DFT results

- rock-salt TiC (Fm-3m): DFT-PBE N(E) within ~0.2 eV of E<sub>F</sub> 0.149 states/eV per atom
- TiCu (P-6m2), -0.8% biaxial strain in the (0001) plane: DFT (LDA) N(E) within ~0.2 eV of E<sub>F</sub> 0.937 states/eV per atom, ⟨v<sub>F</sub>⟩ 3.226 10⁵ m/s, E<sub>strained</sub> − E<sub>unstrained</sub> 0.989 meV atom⁻¹
- ScInSi<sub>2</sub>O<sub>7</sub> (C2), -2% biaxial strain in the (010) plane: DFT-PBEsol volume 11.6 Å3/atom
- Mg<sub>4</sub>AlNbO<sub>8</sub> (I-4), +1.12% shear strain between [001] and [100]: DFT-PBE mean nearest-neighbor separation 1.863 angstrom, shortest center-to-vertex distance in the Nb coordination polyhedron 1.860 angstrom, longest Nb bond length in the first coordination shell 1.863 angstrom